Relaxed structures from a DFT study of P at the coincidence interface of Ir(111) with N-terminated wurtzite AlN(000-1)

They can include metastable forms and reference structures, such as a clean host or a free molecule. Learned potentials proposed many of the starting structures, and made any amorphous part.

A periodic cell (Al36Ir69N36P), relaxed in r2SCAN with the first 30 atoms held:
142
Lattice="8.1561 4.7089 0 -8.1561 4.7089 0 0 0 23.4527" pbc="T T T"
N -0.908 1.564 20.079
N -3.626 3.134 20.088
N 1.811 3.134 20.088
N -3.626 6.273 20.079
N 1.811 6.273 20.079
N -0.908 7.843 20.088
N -6.345 4.703 20.174
N -0.908 4.703 20.174
N 4.53 4.703 20.174
Al -2.703 1.592 20.73
Al 2.735 1.592 20.73
Al 0.014 3.104 20.73
Al -2.753 4.704 20.73
Al 2.684 4.704 20.73
Al 8.121 4.704 20.73
Al 0.016 6.301 20.73
Al -2.704 7.813 20.73
Al 2.733 7.813 20.73
Ir -2.273 2.333 23.183
Ir 3.165 2.333 23.183
Ir 0.44 2.362 23.183
Ir -6.345 4.703 23.171
Ir -3.609 4.707 23.183
Ir -0.908 4.703 23.171
Ir 1.828 4.707 23.183
Ir 4.53 4.703 23.171
Ir 7.265 4.707 23.183
Ir 0.446 7.042 23.183
Ir -2.278 7.071 23.183
Ir 3.159 7.071 23.183
Ir -0.91 1.564 1.938
Ir 1.822 1.557 1.926
Ir -4.997 3.908 1.924
Ir -2.272 3.932 1.925
Ir 0.439 3.911 1.925
Ir 3.169 3.932 1.925
Ir 5.878 3.912 1.923
Ir -3.628 6.272 1.939
Ir -0.899 6.267 1.923
Ir 1.811 6.273 1.939
Ir 4.542 6.269 1.925
Ir 0.45 8.638 1.923
Ir 0.463 0.787 4.143
Ir -3.626 3.134 4.127
Ir -0.924 3.139 4.148
Ir 1.812 3.134 4.114
Ir 4.518 3.142 4.143
Ir -4.981 5.472 4.148
Ir -2.263 5.501 4.135
Ir 0.452 5.475 4.142
Ir 3.182 5.5 4.148
Ir 5.899 5.479 4.134
Ir -0.907 7.843 4.122
Ir 1.799 7.84 4.134
Ir 0.447 2.346 6.335
Ir 3.178 2.346 6.336
Ir -6.347 4.684 6.333
Ir -0.922 4.716 6.333
Ir 1.81 4.713 6.336
Ir 4.548 4.711 6.333
Ir -2.271 2.349 6.369
Ir -3.622 4.701 6.369
Ir 7.249 4.704 6.353
Ir -2.265 7.059 6.354
Ir 0.452 7.059 6.353
Ir 3.173 7.062 6.369
Ir 1.772 1.538 8.517
Ir 3.214 3.897 8.516
Ir 0.45 3.969 8.516
Ir -0.93 1.559 8.616
Ir -4.96 3.942 8.596
Ir -2.26 3.886 8.597
Ir 5.932 3.949 8.582
Ir -3.607 6.255 8.616
Ir -0.953 6.296 8.584
Ir 1.821 6.298 8.616
Ir 4.499 6.284 8.596
Ir 0.457 8.577 8.583
P 1.812 3.133 10.313
Ir 0.307 0.506 10.733
Ir 4.839 3.145 10.732
Ir -2.406 5.263 10.742
Ir 5.765 5.723 10.742
Ir 0.288 5.751 10.733
Ir 2.077 7.834 10.742
Ir -0.533 3.108 10.77
Ir 2.961 5.178 10.771
Ir -5.149 5.823 10.77
N 0.01 0.023 12.744
N 5.408 3.13 12.743
N -2.702 4.73 12.728
N 5.451 6.246 12.728
N 0.018 6.251 12.743
N 2.687 7.845 12.728
N -0.032 3.126 12.824
N 2.727 4.736 12.824
N -5.414 6.25 12.824
Al -3.625 3.134 13.186
Al -0.907 7.843 13.193
Al -0.914 1.56 13.319
Al 1.812 3.134 13.283
Al -6.345 4.704 13.292
Al -0.906 4.705 13.292
Al 4.531 4.703 13.292
Al -3.617 6.27 13.319
Al 1.811 6.282 13.319
N -3.626 3.134 15.123
N -0.907 7.843 15.128
N -0.912 1.558 15.207
N 1.812 3.134 15.183
N -6.348 4.699 15.188
N -0.909 4.709 15.188
N 4.536 4.703 15.188
N -3.618 6.273 15.208
N 1.808 6.281 15.208
Al -5.431 3.142 15.748
Al -2.716 4.694 15.748
Al -0.011 6.279 15.748
Al 5.427 6.276 15.748
Al -2.71 7.85 15.748
Al 0 9.401 15.748
Al -0.004 3.14 15.752
Al 2.725 4.704 15.752
Al -5.442 6.268 15.752
N -5.435 3.143 17.643
N -0.004 3.142 17.647
N 5.439 3.143 17.644
N -2.714 4.696 17.643
N 2.726 4.702 17.647
N -5.444 6.267 17.647
N -0.01 6.271 17.644
N 5.427 6.272 17.643
N 0.005 9.406 17.644
Al -0.908 1.564 18.197
Al -3.626 3.134 18.213
Al 1.811 3.134 18.207
Al -6.345 4.703 18.236
Al -0.908 4.704 18.236
Al 4.531 4.704 18.236
Al -3.625 6.273 18.197
Al 1.811 6.274 18.197
Al -0.907 7.843 18.213

A periodic cell (Al36Ir69N36P), relaxed in r2SCAN with the first 30 atoms held:
142
Lattice="8.1561 4.7089 0 -8.1561 4.7089 0 0 0 23.4527" pbc="T T T"
N -0.908 1.564 20.079
N -3.626 3.134 20.088
N 1.811 3.134 20.088
N -3.626 6.273 20.079
N 1.811 6.273 20.079
N -0.908 7.843 20.088
N -6.345 4.703 20.174
N -0.908 4.703 20.174
N 4.53 4.703 20.174
Al -2.703 1.592 20.73
Al 2.735 1.592 20.73
Al 0.014 3.104 20.73
Al -2.753 4.704 20.73
Al 2.684 4.704 20.73
Al 8.121 4.704 20.73
Al 0.016 6.301 20.73
Al -2.704 7.813 20.73
Al 2.733 7.813 20.73
Ir -2.273 2.333 23.183
Ir 3.165 2.333 23.183
Ir 0.44 2.362 23.183
Ir -6.345 4.703 23.171
Ir -3.609 4.707 23.183
Ir -0.908 4.703 23.171
Ir 1.828 4.707 23.183
Ir 4.53 4.703 23.171
Ir 7.265 4.707 23.183
Ir 0.446 7.042 23.183
Ir -2.278 7.071 23.183
Ir 3.159 7.071 23.183
Ir -0.899 1.579 1.937
Ir 1.831 1.571 1.923
Ir -4.988 3.922 1.923
Ir -2.261 3.944 1.924
Ir 0.448 3.921 1.924
Ir 3.179 3.944 1.921
Ir 5.888 3.926 1.924
Ir -3.615 6.287 1.932
Ir -0.888 6.275 1.923
Ir 1.82 6.28 1.938
Ir 4.549 6.281 1.921
Ir 0.458 8.652 1.921
Ir 0.477 0.812 4.14
Ir -3.608 3.155 4.126
Ir -0.907 3.169 4.139
Ir 1.827 3.16 4.113
Ir 4.542 3.166 4.135
Ir -4.953 5.502 4.121
Ir 3.195 5.524 4.137
Ir 5.908 5.496 4.142
Ir -0.891 7.864 4.113
Ir 1.816 7.869 4.13
Ir -2.24 5.523 4.151
Ir 0.47 5.508 4.155
Ir -2.258 2.39 6.337
Ir 0.472 2.39 6.332
Ir 3.215 2.398 6.314
Ir -6.31 4.738 6.305
Ir 7.266 4.741 6.348
Ir 0.478 7.086 6.342
Ir -3.609 4.734 6.36
Ir -0.89 4.738 6.367
Ir 1.84 4.73 6.353
Ir 4.554 4.736 6.352
Ir -2.248 7.092 6.364
Ir 3.193 7.088 6.358
Ir 1.851 1.614 8.463
Ir 0.527 8.613 8.474
Ir -0.899 1.628 8.554
Ir -2.236 3.921 8.595
Ir 3.223 3.933 8.566
Ir -4.931 3.976 8.598
Ir 0.501 3.988 8.564
Ir 5.986 3.969 8.622
Ir -3.607 6.3 8.622
Ir -0.92 6.303 8.58
Ir 1.84 6.281 8.605
Ir 4.514 6.338 8.575
P 0.678 1.272 10.408
Ir -0.615 3.143 10.748
Ir -2.416 5.274 10.741
Ir 3.043 5.281 10.74
Ir -5.146 5.747 10.72
Ir 2.085 7.817 10.746
Ir 4.834 3.16 10.768
Ir 5.708 5.743 10.756
Ir 0.3 5.784 10.765
Ir -0.481 8.759 10.813
N -2.737 4.693 12.727
N 2.702 4.701 12.74
N 2.651 7.798 12.748
N -0.067 3.069 12.772
N -5.481 6.183 12.759
N -0.013 6.169 12.802
N 5.417 6.218 12.752
N -2.816 7.783 12.807
N -0.093 9.295 12.847
Al -3.66 3.105 13.199
Al 1.784 3.096 13.201
Al -0.941 1.493 13.313
Al -6.417 4.639 13.293
Al -0.943 4.635 13.302
Al 4.49 4.666 13.302
Al -3.69 6.212 13.316
Al 1.782 6.226 13.326
Al -0.978 7.724 13.313
N -3.656 3.1 15.13
N 1.786 3.101 15.134
N -0.935 1.518 15.204
N -6.388 4.663 15.185
N -0.942 4.654 15.196
N 4.502 4.671 15.194
N -3.666 6.226 15.207
N 1.784 6.237 15.213
N -0.956 7.769 15.21
Al -0.022 3.096 15.745
Al -5.484 6.235 15.745
Al 5.401 6.243 15.749
Al 2.694 7.816 15.748
Al -2.748 4.659 15.754
Al 2.694 4.662 15.753
Al -0.035 6.217 15.773
Al -2.763 7.805 15.767
Al -0.038 9.354 15.754
N -0.015 3.117 17.642
N -2.731 4.677 17.647
N 2.708 4.677 17.646
N -5.468 6.247 17.642
N 5.411 6.251 17.644
N 2.703 7.831 17.643
N -0.014 9.383 17.648
N -0.022 6.239 17.66
N -2.746 7.829 17.657
Al -0.922 1.543 18.197
Al -3.642 3.115 18.213
Al 1.796 3.114 18.212
Al -6.363 4.683 18.237
Al -0.923 4.677 18.239
Al 4.513 4.686 18.239
Al -3.647 6.251 18.2
Al 1.799 6.253 18.2
Al -0.926 7.818 18.21

A periodic cell (Al36Ir68N36P), relaxed in r2SCAN with the first 30 atoms held:
141
Lattice="8.1561 4.7089 0 -8.1561 4.7089 0 0 0 23.4527" pbc="T T T"
N -0.908 1.564 20.079
N -3.626 3.134 20.088
N 1.811 3.134 20.088
N -3.626 6.273 20.079
N 1.811 6.273 20.079
N -0.908 7.843 20.088
N -6.345 4.703 20.174
N -0.908 4.703 20.174
N 4.53 4.703 20.174
Al -2.703 1.592 20.73
Al 2.735 1.592 20.73
Al 0.014 3.104 20.73
Al -2.753 4.704 20.73
Al 2.684 4.704 20.73
Al 8.121 4.704 20.73
Al 0.016 6.301 20.73
Al -2.704 7.813 20.73
Al 2.733 7.813 20.73
Ir -2.273 2.333 23.183
Ir 3.165 2.333 23.183
Ir 0.44 2.362 23.183
Ir -6.345 4.703 23.171
Ir -3.609 4.707 23.183
Ir -0.908 4.703 23.171
Ir 1.828 4.707 23.183
Ir 4.53 4.703 23.171
Ir 7.265 4.707 23.183
Ir 0.446 7.042 23.183
Ir -2.278 7.071 23.183
Ir 3.159 7.071 23.183
Ir -0.911 1.556 1.944
Ir 1.815 1.553 1.933
Ir -5.001 3.907 1.931
Ir -2.27 3.923 1.928
Ir 0.439 3.904 1.931
Ir 3.163 3.923 1.931
Ir 5.877 3.903 1.929
Ir -3.628 6.264 1.948
Ir -0.899 6.26 1.928
Ir 1.808 6.267 1.942
Ir 4.534 6.257 1.937
Ir 0.448 8.636 1.935
Ir -3.63 3.12 4.12
Ir 1.809 3.121 4.135
Ir -2.263 5.488 4.143
Ir 0.453 5.46 4.148
Ir -0.912 7.838 4.138
Ir 0.461 0.784 4.164
Ir -0.92 3.124 4.158
Ir 4.508 3.13 4.155
Ir -4.985 5.459 4.168
Ir 3.171 5.48 4.163
Ir 5.888 5.458 4.152
Ir 1.793 7.836 4.157
Ir -2.27 2.33 6.347
Ir 0.439 2.346 6.412
Ir 3.156 2.339 6.37
Ir -6.356 4.682 6.372
Ir -3.632 4.685 6.361
Ir -0.913 4.688 6.352
Ir 1.789 4.677 6.388
Ir 4.521 4.681 6.369
Ir 7.243 4.687 6.368
Ir -2.276 7.032 6.352
Ir 0.446 7.025 6.362
Ir 3.168 7.038 6.359
Ir -2.294 3.865 8.512
Ir -0.933 1.522 8.617
Ir 1.761 1.537 8.618
Ir -4.963 3.922 8.581
Ir 3.158 3.87 8.602
Ir 5.903 3.894 8.577
Ir -3.634 6.244 8.613
Ir 4.51 6.25 8.578
Ir -0.958 6.255 8.561
Ir 1.831 6.263 8.609
Ir 0.443 8.551 8.584
Ir 0.434 3.834 8.762
Ir 0.323 0.493 10.699
Ir 4.808 3.105 10.726
Ir -2.367 5.176 10.738
Ir 3.067 5.288 10.727
Ir 5.766 5.623 10.704
Ir -5.095 5.684 10.731
Ir 0.317 5.911 10.742
Ir 2.128 7.843 10.74
P -0.426 3.774 10.899
N -0.018 3.24 12.53
N 0.034 0.071 12.719
N -2.668 1.571 12.676
N -5.443 3.159 12.747
N 5.419 3.154 12.731
N 2.756 4.78 12.726
N -5.406 6.277 12.721
N -2.683 4.751 12.771
N 0.036 6.323 12.783
Al 1.867 3.179 13.146
Al -0.891 1.614 13.219
Al -3.605 3.153 13.176
Al -0.897 7.904 13.192
Al -6.325 4.73 13.263
Al 4.558 4.739 13.261
Al -0.906 4.808 13.327
Al -3.611 6.298 13.29
Al 1.833 6.314 13.308
N -0.881 1.621 15.123
N -3.61 3.154 15.113
N 1.813 3.164 15.078
N -0.899 7.882 15.125
N -6.331 4.73 15.161
N -0.886 4.729 15.184
N 4.549 4.734 15.157
N -3.615 6.3 15.184
N 1.827 6.3 15.195
Al 0.014 0.027 15.717
Al -2.705 1.596 15.719
Al 2.719 1.592 15.722
Al -5.417 3.167 15.733
Al 0.024 3.167 15.742
Al 5.452 3.167 15.734
Al -2.713 4.717 15.735
Al 2.736 4.723 15.725
Al 0.009 6.316 15.742
N 0.01 0.013 17.619
N -2.713 1.576 17.62
N 2.715 1.58 17.622
N -5.429 3.159 17.632
N 0.01 3.157 17.631
N 5.443 3.158 17.631
N -2.706 4.713 17.63
N 2.732 4.71 17.624
N -0.002 6.289 17.635
Al -0.9 1.579 18.199
Al -3.618 3.146 18.207
Al 1.821 3.147 18.211
Al -6.34 4.72 18.228
Al -0.901 4.72 18.234
Al 4.538 4.718 18.229
Al -3.621 6.288 18.192
Al 1.819 6.287 18.192
Al -0.902 7.862 18.206

A periodic cell (Al36Ir69N36P), relaxed in r2SCAN with the first 30 atoms held:
142
Lattice="8.1561 4.7089 0 -8.1561 4.7089 0 0 0 23.4527" pbc="T T T"
N -0.908 1.564 20.079
N -3.626 3.134 20.088
N 1.811 3.134 20.088
N -3.626 6.273 20.079
N 1.811 6.273 20.079
N -0.908 7.843 20.088
N -6.345 4.703 20.174
N -0.908 4.703 20.174
N 4.53 4.703 20.174
Al -2.703 1.592 20.73
Al 2.735 1.592 20.73
Al 0.014 3.104 20.73
Al -2.753 4.704 20.73
Al 2.684 4.704 20.73
Al 8.121 4.704 20.73
Al 0.016 6.301 20.73
Al -2.704 7.813 20.73
Al 2.733 7.813 20.73
Ir -2.273 2.333 23.183
Ir 3.165 2.333 23.183
Ir 0.44 2.362 23.183
Ir -6.345 4.703 23.171
Ir -3.609 4.707 23.183
Ir -0.908 4.703 23.171
Ir 1.828 4.707 23.183
Ir 4.53 4.703 23.171
Ir 7.265 4.707 23.183
Ir 0.446 7.042 23.183
Ir -2.278 7.071 23.183
Ir 3.159 7.071 23.183
Ir -0.917 1.579 1.936
Ir 1.814 1.571 1.928
Ir -5.003 3.924 1.922
Ir -2.277 3.945 1.925
Ir 0.428 3.928 1.923
Ir 3.16 3.944 1.924
Ir 5.868 3.927 1.927
Ir -3.637 6.287 1.933
Ir -0.907 6.282 1.924
Ir 1.8 6.286 1.938
Ir 4.532 6.28 1.925
Ir 0.443 8.655 1.924
Ir -3.641 3.164 4.122
Ir 1.799 3.157 4.117
Ir 4.506 3.173 4.14
Ir -5.005 5.5 4.14
Ir -2.276 5.523 4.127
Ir 3.164 5.522 4.141
Ir 5.884 5.519 4.14
Ir -0.916 7.871 4.113
Ir 1.782 7.865 4.135
Ir 0.442 0.807 4.159
Ir -0.928 3.168 4.15
Ir 0.439 5.501 4.154
Ir 3.15 2.396 6.335
Ir -3.641 4.743 6.344
Ir 1.782 4.748 6.346
Ir -2.28 7.094 6.325
Ir 3.156 7.098 6.34
Ir -2.287 2.39 6.36
Ir 0.424 2.39 6.351
Ir -6.358 4.743 6.358
Ir -0.934 4.749 6.365
Ir 4.507 4.747 6.357
Ir 7.221 4.745 6.358
Ir 0.431 7.113 6.362
Ir 3.15 3.951 8.515
Ir -3.654 6.33 8.506
Ir -0.96 1.583 8.612
Ir 1.753 1.606 8.554
Ir -4.976 3.982 8.564
Ir -2.332 3.97 8.621
Ir 0.384 4.042 8.566
Ir 5.851 3.978 8.57
Ir 4.47 6.319 8.583
Ir -0.969 6.373 8.574
Ir 1.771 6.363 8.584
Ir 0.436 8.672 8.583
Ir 1.779 3.186 10.585
Ir 0.405 0.671 10.729
Ir -0.842 3.202 10.724
Ir 3.107 5.378 10.697
Ir -4.962 5.646 10.716
Ir 0.327 5.734 10.721
Ir 5.734 5.678 10.711
Ir -2.501 7.185 10.714
Ir 2.08 7.865 10.724
P -2.631 4.88 11.032
N 2.797 4.643 12.712
N -8.083 4.7 12.723
N 5.49 6.147 12.744
N -2.627 7.683 12.74
N 2.714 7.77 12.741
N -0.02 3.077 12.783
N -2.692 4.624 12.773
N -5.341 6.177 12.777
N 0.076 6.158 12.753
Al -3.62 3.001 13.234
Al 4.608 4.567 13.222
Al -0.804 7.783 13.202
Al -0.875 1.495 13.303
Al 1.848 3.053 13.26
Al -6.294 4.644 13.286
Al -0.85 4.641 13.328
Al 1.866 6.187 13.294
Al -3.584 6.212 13.361
N -3.598 3.069 15.143
N 4.572 4.622 15.142
N -0.849 7.797 15.136
N -0.879 1.512 15.199
N 1.842 3.08 15.155
N -6.308 4.653 15.184
N -0.886 4.66 15.201
N -3.586 6.213 15.228
N 1.853 6.211 15.189
Al 2.768 4.643 15.742
Al 5.457 6.203 15.736
Al -2.662 7.795 15.746
Al 2.747 7.795 15.748
Al 0.039 9.362 15.749
Al 0.025 3.088 15.752
Al -2.691 4.634 15.77
Al -5.413 6.219 15.76
Al 0.033 6.229 15.751
N 0.017 3.113 17.642
N 2.749 4.668 17.637
N -5.428 6.241 17.648
N 0.013 6.24 17.643
N 5.443 6.233 17.634
N -2.694 7.821 17.639
N 2.735 7.82 17.64
N 0.026 9.381 17.644
N -2.696 4.663 17.653
Al -0.893 1.537 18.198
Al -3.612 3.1 18.214
Al 1.828 3.108 18.212
Al -6.328 4.676 18.241
Al -0.89 4.677 18.241
Al 4.55 4.673 18.241
Al -3.607 6.247 18.2
Al 1.831 6.244 18.2
Al -0.886 7.818 18.213

A periodic cell (Al36Ir69N36), relaxed in r2SCAN with the first 30 atoms held:
141
Lattice="8.1561 4.7089 0 -8.1561 4.7089 0 0 0 23.4527" pbc="T T T"
N -0.908 1.564 20.079
N -3.626 3.134 20.088
N 1.811 3.134 20.088
N -3.626 6.273 20.079
N 1.811 6.273 20.079
N -0.908 7.843 20.088
N -6.345 4.703 20.174
N -0.908 4.703 20.174
N 4.53 4.703 20.174
Al -2.703 1.592 20.73
Al 2.735 1.592 20.73
Al 0.014 3.104 20.73
Al -2.753 4.704 20.73
Al 2.684 4.704 20.73
Al 8.121 4.704 20.73
Al 0.016 6.301 20.73
Al -2.704 7.813 20.73
Al 2.733 7.813 20.73
Ir -2.273 2.333 23.183
Ir 3.165 2.333 23.183
Ir 0.44 2.362 23.183
Ir -6.345 4.703 23.171
Ir -3.609 4.707 23.183
Ir -0.908 4.703 23.171
Ir 1.828 4.707 23.183
Ir 4.53 4.703 23.171
Ir 7.265 4.707 23.183
Ir 0.446 7.042 23.183
Ir -2.278 7.071 23.183
Ir 3.159 7.071 23.183
Ir -0.898 1.57 1.942
Ir 1.833 1.561 1.931
Ir -4.987 3.916 1.929
Ir -2.26 3.938 1.927
Ir 0.449 3.917 1.929
Ir 3.179 3.936 1.929
Ir 5.886 3.916 1.934
Ir -3.62 6.279 1.942
Ir -0.89 6.274 1.932
Ir 1.821 6.278 1.942
Ir 4.551 6.274 1.931
Ir 0.459 8.646 1.932
Ir -3.609 3.146 4.124
Ir 1.836 3.139 4.129
Ir -2.245 5.513 4.146
Ir 0.467 5.488 4.15
Ir -0.891 7.855 4.128
Ir 1.812 7.851 4.146
Ir 0.482 0.793 4.159
Ir -0.899 3.154 4.15
Ir 4.541 3.154 4.153
Ir -4.966 5.487 4.16
Ir 3.201 5.506 4.155
Ir 5.918 5.503 4.159
Ir 1.823 4.724 6.34
Ir -2.24 2.372 6.36
Ir 0.48 2.353 6.358
Ir 3.2 2.371 6.359
Ir -6.313 4.716 6.379
Ir -3.598 4.729 6.375
Ir -0.885 4.72 6.364
Ir 4.554 4.721 6.37
Ir 7.264 4.717 6.373
Ir -2.231 7.063 6.373
Ir 0.482 7.084 6.369
Ir 3.203 7.078 6.351
Ir 3.235 3.928 8.53
Ir 1.815 1.549 8.571
Ir -0.906 1.574 8.61
Ir -2.226 3.937 8.591
Ir 5.946 3.929 8.611
Ir -4.884 3.962 8.62
Ir 0.455 3.984 8.565
Ir -3.543 6.275 8.641
Ir -0.883 6.305 8.588
Ir 1.851 6.334 8.582
Ir 4.552 6.32 8.58
Ir 0.48 8.617 8.606
Ir 1.861 3.147 10.607
Ir 0.371 0.633 10.73
Ir 4.664 3.186 10.711
Ir 3.135 5.393 10.723
Ir 0.415 5.627 10.696
Ir 5.789 5.727 10.728
Ir 2.079 7.842 10.725
Ir -0.723 3.149 10.757
Ir -5.03 5.613 10.76
N -0.042 6.203 12.644
N -0.015 0.017 12.717
N 5.424 6.198 12.738
N -2.8 7.793 12.664
N 2.622 7.802 12.743
N -0.095 3.112 12.775
N -2.807 4.648 12.765
N 2.699 4.716 12.752
N -5.451 6.216 12.768
Al -0.943 7.821 13.121
Al -3.672 3.096 13.193
Al -1.028 4.688 13.23
Al -0.95 1.534 13.315
Al 1.764 3.108 13.277
Al -6.382 4.671 13.291
Al 4.506 4.66 13.285
Al -3.632 6.201 13.267
Al 1.742 6.245 13.294
N -3.674 3.08 15.144
N -0.938 7.82 15.078
N -0.939 1.541 15.201
N 1.779 3.113 15.16
N -6.374 4.68 15.181
N -0.941 4.689 15.152
N 4.502 4.67 15.173
N 1.767 6.246 15.183
N -3.656 6.259 15.181
Al -0.041 3.13 15.739
Al -2.757 4.665 15.699
Al 2.693 4.682 15.744
Al -5.463 6.248 15.743
Al 5.395 6.246 15.746
Al -0.052 6.252 15.725
Al -2.738 7.818 15.729
Al 2.689 7.818 15.741
Al -0.03 9.379 15.731
N -0.021 3.133 17.637
N -2.733 4.683 17.62
N 2.708 4.689 17.639
N -5.462 6.256 17.64
N -0.031 6.259 17.629
N 5.411 6.252 17.643
N -2.731 7.837 17.631
N 2.696 7.835 17.64
N -0.014 9.391 17.632
Al -0.923 1.551 18.191
Al -3.642 3.122 18.201
Al 1.794 3.123 18.205
Al -6.362 4.69 18.229
Al -0.931 4.694 18.224
Al 4.517 4.688 18.231
Al -3.638 6.257 18.187
Al 1.791 6.262 18.194
Al -0.923 7.831 18.208

A periodic cell (Al36Ir68N36P), relaxed in r2SCAN with the first 30 atoms held:
141
Lattice="8.1561 4.7089 0 -8.1561 4.7089 0 0 0 23.4527" pbc="T T T"
N -0.908 1.564 20.079
N -3.626 3.134 20.088
N 1.811 3.134 20.088
N -3.626 6.273 20.079
N 1.811 6.273 20.079
N -0.908 7.843 20.088
N -6.345 4.703 20.174
N -0.908 4.703 20.174
N 4.53 4.703 20.174
Al -2.703 1.592 20.73
Al 2.735 1.592 20.73
Al 0.014 3.104 20.73
Al -2.753 4.704 20.73
Al 2.684 4.704 20.73
Al 8.121 4.704 20.73
Al 0.016 6.301 20.73
Al -2.704 7.813 20.73
Al 2.733 7.813 20.73
Ir -2.273 2.333 23.183
Ir 3.165 2.333 23.183
Ir 0.44 2.362 23.183
Ir -6.345 4.703 23.171
Ir -3.609 4.707 23.183
Ir -0.908 4.703 23.171
Ir 1.828 4.707 23.183
Ir 4.53 4.703 23.171
Ir 7.265 4.707 23.183
Ir 0.446 7.042 23.183
Ir -2.278 7.071 23.183
Ir 3.159 7.071 23.183
Ir -0.918 1.566 1.949
Ir 1.819 1.567 1.931
Ir -4.999 3.921 1.941
Ir -2.271 3.937 1.93
Ir 0.441 3.918 1.93
Ir 3.168 3.937 1.935
Ir 5.873 3.916 1.926
Ir -3.628 6.279 1.943
Ir -0.896 6.271 1.936
Ir 1.81 6.278 1.947
Ir 4.535 6.274 1.935
Ir 0.447 8.644 1.929
Ir -3.624 3.14 4.131
Ir 1.81 3.145 4.133
Ir 5.897 5.487 4.142
Ir -0.909 7.856 4.128
Ir 0.469 0.801 4.154
Ir -0.917 3.156 4.161
Ir 4.515 3.152 4.159
Ir -4.985 5.49 4.16
Ir -2.26 5.509 4.157
Ir 0.452 5.483 4.161
Ir 3.175 5.504 4.169
Ir 1.795 7.852 4.158
Ir -2.266 2.357 6.371
Ir 0.45 2.357 6.362
Ir 3.187 2.368 6.373
Ir -6.342 4.707 6.361
Ir -3.628 4.709 6.361
Ir -0.918 4.72 6.369
Ir 1.85 4.713 6.435
Ir 4.556 4.726 6.383
Ir 7.253 4.721 6.35
Ir -2.266 7.076 6.373
Ir 0.45 7.069 6.361
Ir 3.18 7.068 6.375
P 2.755 3.733 8.547
Ir -0.925 1.581 8.613
Ir 1.777 1.596 8.614
Ir -2.319 3.9 8.591
Ir -4.992 3.965 8.585
Ir 0.425 3.973 8.612
Ir 5.922 3.954 8.596
Ir -3.635 6.336 8.635
Ir -0.965 6.284 8.59
Ir 4.507 6.282 8.583
Ir 1.768 6.358 8.614
Ir 0.43 8.612 8.586
Ir 3.036 4.972 10.493
Ir 0.321 0.557 10.728
Ir -0.671 3.119 10.739
Ir -2.396 5.253 10.743
Ir -5.087 5.722 10.741
Ir 0.332 5.696 10.716
Ir 5.755 5.672 10.706
Ir 2.042 7.869 10.725
Ir 4.965 3.089 10.761
N 2.739 4.681 12.62
N -0.039 3.102 12.726
N -8.137 4.716 12.724
N -2.705 4.707 12.732
N -5.404 6.217 12.733
N 0.03 6.218 12.72
N 5.443 6.212 12.701
N 2.685 7.805 12.691
N -2.72 7.813 12.778
Al -3.626 3.105 13.16
Al 1.816 3.107 13.153
Al 4.517 4.67 13.242
Al 1.835 6.219 13.244
Al -0.879 7.817 13.191
Al -0.918 1.536 13.289
Al -6.337 4.676 13.268
Al -0.904 4.681 13.269
Al -3.616 6.248 13.306
N -3.624 3.113 15.099
N 1.815 3.114 15.098
N 4.523 4.685 15.148
N 1.824 6.242 15.15
N -0.892 7.824 15.121
N -0.909 1.543 15.179
N -6.339 4.681 15.162
N -0.904 4.686 15.164
N -3.621 6.253 15.191
Al 0.008 3.12 15.723
Al -2.714 4.674 15.73
Al 2.722 4.673 15.726
Al -5.444 6.258 15.726
Al 0.004 6.254 15.723
Al 5.424 6.255 15.723
Al -2.708 7.835 15.721
Al 2.727 7.822 15.719
Al 0.007 9.388 15.732
N 0.003 3.13 17.626
N -2.711 4.685 17.63
N 2.725 4.686 17.627
N -5.446 6.26 17.628
N -0.003 6.259 17.626
N 5.428 6.259 17.625
N -2.715 7.843 17.625
N 2.721 7.837 17.623
N 0.009 9.398 17.631
Al -0.907 1.555 18.189
Al -3.625 3.123 18.205
Al 1.812 3.123 18.205
Al -6.342 4.692 18.226
Al -0.904 4.693 18.225
Al 4.532 4.693 18.227
Al -3.623 6.264 18.187
Al 1.814 6.262 18.192
Al -0.904 7.833 18.203
